Calculated properties

## NiSi(010) (clean surface, Pnma indexing, b = shortest axis), surface Si atom (bonded to 4 Ni and Si, and to Pt of the adsorbate; 0.3 Å above the adsorbate-free surface's top heavy atom) beside reacted Pt(MeCp)Me3 (split into C8H13Pt (on Si) and CH3 (on Si)), surface coverage 0.89 nm⁻²
RPBE ΔSCF on r2SCAN+rVV10 geometries results
remark: its lab check passed, but had no case like this; the thin slab distorts; the surface is metastable, as it has a lower form; other products may be lower
Si 2p3/2 core-level binding energy relative to E_F (calibrated against one experimental peak): 99.49 eV
ΔBE(Si 2p3/2) vs. the substrate peak: -0.19 eV

## bare Ru(0001), Si atom (bonded to 3 Cl and Si; one of 2 alike) of intact adsorbed Si2Cl6, coverage 0.99 per nm²
RPBE ΔSCF on r2SCAN+rVV10 geometries results
remark: its lab check passed, but had no case like this; at best metastable, as a reacted form is lower
Si 2p3/2 core-level binding energy relative to E_F (calibrated against one experimental peak): 102.67 eV

## bare β-Si3N4(0001), surface Si atom (bonded to 3 N and H; 0.3 Å below the adsorbate-free surface's top heavy atom) beside intact adsorbed SiH4, coverage 0.67 per nm²
r2SCAN ΔSCF on r2SCAN+rVV10 geometries results
remark: its lab check passed, but had no case like this; the surface is metastable, as it has a lower form; at best metastable, as a reacted form is lower
Si 2p3/2 BE (vs. E_vac of the adsorbate-free surface, one-point calibration to experiment): 106.92 eV
ΔBE(Si 2p3/2) vs. the substrate peak: 0.11 eV
initial-state part of BE(Si 2p3/2) − BE(substrate Si 2p3/2): 0.20 eV
final-state (screening) contribution to the Si 2p3/2 binding energy shift from the substrate line: -0.09 eV

## amorphous Al2O3 with 7.2 OH per nm², Si atom (bonded to 2 F, and to O of the surface) of intact adsorbed SiF2, coverage 0.90 per nm²
HSE06 ΔSCF on r2SCAN+rVV10 geometries results
remark: its lab check passed, but had no case like this; one small patch, and a learned potential made the glass; the surface is metastable, as it has a lower form; a bond of the surface opens
Si 2p3/2 BE (vs. E_vac of the adsorbate-free surface, one-point calibration to experiment): 107.27 eV

## dried amorphous SiO2, with strained, exposed Si and 1.4 free OH per nm², surface Si atom (bonded to 4 O, and to O of the adsorbate; 1.5 Å below the adsorbate-free surface's top heavy atom) beside intact adsorbed SiMe3(OMe), coverage 0.69 per nm²
HSE06 ΔSCF on r2SCAN+rVV10 geometries results
remark: its lab check passed, but had no case like this; one small patch, and a learned potential made the glass; the surface is metastable, as it has a lower form
Si 2p3/2 BE (vs. E_vac of the adsorbate-free surface, one-point calibration to experiment): 109.51 eV
ΔBE(Si 2p3/2) vs. the substrate peak: 0.66 eV

## bare Ge(100), with buckled dimers (p(2×2)), Si atom (in H8NSi3; bonded to 2 H and N, and to Ge of the surface) of reacted trisilylamine (split into H8NSi3 (on Ge) and H (on Ge)), coverage 0.78 per nm²
r2SCAN ΔSCF on r2SCAN+rVV10 geometries results
remark: its lab check passed, but had no case like this; other products may be lower
Si 2p3/2 BE (vs. E_vac of the adsorbate-free surface, one-point calibration to experiment): 105.63 eV

## bare Si₀.₅Ge₀.₅(100) in the p(2×2) buckled-dimer reconstruction, surface Si atom (bonded to Si and 2 Ge; 0.9 Å below the surface's top heavy atom; one of 2 alike)
PBEsol ΔSCF on r2SCAN+rVV10 geometries results
remark: one random arrangement of the alloy; less sure, as electrons probably drifted into a level that the hole pulls down
Si 2p3/2 CEBE (vs. vacuum, calibrated to one measured line): 104.37 eV
ΔBE(Si 2p3/2) vs. the substrate peak: 0.08 eV

## p(2×2) asymmetric-dimer reconstruction of clean Si(100), surface Si atom (bonded to 3 Si, and to Cl of the adsorbate; 0.4 Å below the adsorbate-free surface's top heavy atom; one of 2 alike) beside intact adsorbed TaCl5, surface coverage 0.85 nm⁻²
PBEsol ΔSCF on r2SCAN+rVV10 geometries results
remark: its lab check passed, but had no case like this; partly dissociated, with a bond stretched by over 18%; at best metastable, as a reacted form is lower
Si 2p3/2 BE (vs. E_vac of the adsorbate-free surface, one-point calibration to experiment): 105.05 eV
ΔBE(Si 2p3/2) vs. the substrate peak: 0.71 eV

## bare GaN(10-10), Si atom (in C4H12NSi; bonded to 2 C and N, and to N of the surface) of reacted SiMe3(NMe2) (split into C4H12NSi (on Ga and N) and CH3 (on Ga)), coverage 1.01 per nm²
HSE06 ΔSCF on r2SCAN+rVV10 geometries results
remark: its lab check passed, but had no case like this; other products may be lower
Si 2p3/2 BE (vs. E_vac of the adsorbate-free surface, one-point calibration to experiment): 106.40 eV

## clean (111) surface of copper, Si atom (in H2ISi; bonded to 2 H and I, and to 3 Cu of the surface) of reacted SiH2I2 (split into H2ISi (on Cu) and I (on Cu)), surface coverage 1.14 nm⁻²
PBEsol ΔSCF on r2SCAN+rVV10 geometries results
remark: its lab check passed, but had no case like this; other products may be lower
Si 2p3/2 core-level binding energy relative to E_F (calibrated against one experimental peak): 99.98 eV

## bare CoSi2(111), ending in a Si-Co-Si trilayer, surface Si atom (bonded to 3 Co and 2 Si, and to N of the adsorbate; 0.1 Å above the adsorbate-free surface's top heavy atom; one of 2 alike) beside intact adsorbed Zr(NEtMe)4, coverage 0.91 per nm²
PBEsol ΔSCF on r2SCAN+rVV10 geometries results
remark: its lab check passed, but had no case like this
Si 2p3/2 core-level binding energy relative to E_F (calibrated against one experimental peak): 99.56 eV
ΔBE(Si 2p3/2) vs. the substrate peak: -0.02 eV

## AlN(101̄0) (clean surface), Si atom (bonded to 4 F) of intact adsorbed SiF4, surface coverage 1.08 nm⁻²
HSE06 ΔSCF on r2SCAN+rVV10 geometries results
remark: its lab check passed, but had no case like this; at best metastable, as a reacted form is lower; less sure, as electrons probably drifted into a level that the hole pulls down
Si 2p3/2 BE (vs. E_vac of the adsorbate-free surface, one-point calibration to experiment): 111.86 eV

## pristine C54 TiSi₂(001), surface Si atom (bonded to Si and 4 Ti, and to Hf of the adsorbate; 0.2 Å above the adsorbate-free surface's top heavy atom) beside intact adsorbed HfCp(NMe2)3, surface coverage 0.64 nm⁻²
RPBE ΔSCF on r2SCAN+rVV10 geometries results
remark: its lab check passed, but had no case like this; the thin slab distorts; the surface is metastable, as it has a lower form; partly dissociated, with a bond stretched by over 18%
Si 2p3/2 core-level binding energy relative to E_F (calibrated against one experimental peak): 99.04 eV
ΔBE(Si 2p3/2) vs. the substrate peak: -0.04 eV

## clean (111) surface of iridium, Si atom (in CH3Cl2Si; bonded to C and 2 Cl, and to Ir of the surface) of reacted SiMeCl3 (split into CH3Cl2Si (on Ir) and Cl (on Ir)), surface coverage 0.98 nm⁻²
PBEsol ΔSCF on r2SCAN+rVV10 geometries results
remark: its lab check passed, but had no case like this; other products may be lower
Si 2p3/2 core-level binding energy relative to E_F (calibrated against one experimental peak): 100.69 eV

## bare Co(0001), Si atom (in H5NSi3; bonded to H and N, and to 3 Co of the surface) of reacted trisilylamine (split into H8NSi3 (on Co) and H (on Co)), coverage 1.19 per nm²
PBEsol ΔSCF on r2SCAN+rVV10 geometries results
remark: its lab check passed, but had no case like this; other products may be lower
Si 2p3/2 core-level binding energy relative to E_F (calibrated against one experimental peak): 100.39 eV